Simulation summary

We ran HSEsol on Ca2CdO3(10-10) (P-3m1, no. 164) (11.7 Å thick) (remark: doubtful: it includes the strain energy of another functional's geometry) and found that its specific surface energy is 1.95 J/m2.

When D1a WNi4(101) (11.9 Å thick) is calculated with OFR2 (remark: doubtful: it includes the strain energy of another functional's geometry), the specific surface energy is 3.07 J/m2.

When BaAu2InSn(100) (I-4m2, no. 119) (9.3 Å thick) is calculated with DFT (r2SCAN), the specific surface energy is 0.68 J/m2.

We ran hybrid DFT (HSE06) on SrMg2Y(110) (P4/mmm, no. 123) (13.9 Å thick) (remark: doubtful: it includes the strain energy of another functional's geometry) and found that its specific surface energy is 0.73 J/m2.

When the (0001) surface of Ti4Co3 (P63/m) (8.4 Å film) is calculated with DFT-PBEsol, the specific surface energy is 2.38 J/m2.

When the (100) surface of NiCu2Al (I-4m2) (5.4 Å film) is calculated with MS-PBEl (remark: doubtful: it includes the strain energy of another functional's geometry), the specific surface energy is 1.89 J/m2.

When Ag4Cu(100) (Cmcm, no. 63) (7.9 Å thick) is calculated with DFT-PBEsol, the specific surface energy is 1.17 J/m2.

We ran hybrid DFT (HSE06) on the (11-20) surface of InAsF6 (R-3) (11.4 Å film) and found that its specific surface energy is 0.06 J/m2.

When KInSbH(11-20) (R3m, no. 160) (6.8 Å thick) is calculated with DFT (r2SCAN), the specific surface energy is 0.43 J/m2.

We ran SG4 on RaGaAs(11-20) (P3m1, no. 156) (6.5 Å thick) (remark: doubtful: it includes the strain energy of another functional's geometry) and found that its specific surface energy is 0.47 J/m2.

We ran DFT-PBEsol on MgScPtAu(110) (F-43m, no. 216) (4.6 Å thick) and found that its specific surface energy is 1.23 J/m2.

We ran SevenNet-l3i5 (machine-learned potential) on Ca3Y(100) (P4/nmm, no. 129) (9.4 Å thick) and found that its specific surface energy is 0.38 J/m2.

When Fr2WOCl5(100) (I4mm, no. 107) (14.3 Å thick) is calculated with r2SCAN+rVV10, the specific surface energy is 0.20 J/m2.

We ran MACE-MPA-0 (machine-learned potential) on Hf4BiAsP2(11-20) (P-6m2, no. 187) (3.7 Å thick) and found that its specific surface energy is 1.15 J/m2.

We ran DFT (r2SCAN) on the (001) surface of LaBiO4 (C2/c) (6.2 Å film) and found that its specific surface energy is 1.04 J/m2.

When the (10-10) surface of MgScGa (P63/mmc) (8.2 Å film) is calculated with hybrid DFT (HSE06) (remark: doubtful: it includes the strain energy of another functional's geometry), the specific surface energy is 1.66 J/m2.

When Ni2HfGe2(100) (I4/mmm, no. 139) (3.8 Å thick) is calculated with SevenNet-0 (machine-learned potential), the specific surface energy is 1.24 J/m2.

When the (001) surface of NiCu3 (Pmmn) (4.3 Å film) is calculated with DFT (LDA) (remark: doubtful: it includes the strain energy of another functional's geometry), the specific surface energy is 1.98 J/m2.

We ran r2SCAN-L on Ti2NbCN2(001) (I4/mmm, no. 139) (12.8 Å thick) (remark: doubtful: it includes the strain energy of another functional's geometry) and found that its specific surface energy is 1.37 J/m2.

When YZrPSe(11-20) (R3m, no. 160) (7.5 Å thick) is calculated with PET-OMat-S (machine-learned potential), the specific surface energy is 1.19 J/m2.

We ran DFT (r2SCAN) on Co4NiCu2(11-20) (R3m, no. 160) (6.1 Å thick) and found that its specific surface energy is 2.30 J/m2.

We ran DFT-PBEsol on La2ScTiO6(010) (P21/c, no. 14) (11.3 Å thick) and found that its specific surface energy is 1.13 J/m2.

When the (11-20) surface of CdHg2Zn2Se5 (R3m) (4.2 Å film) is calculated with PET-MAD-S 1.6 (machine-learned potential), the specific surface energy is 0.24 J/m2.

When SrGeV2O8(100) (C2/m, no. 12) (8.4 Å thick) is calculated with DFT (r2SCAN), the specific surface energy is 1.89 J/m2.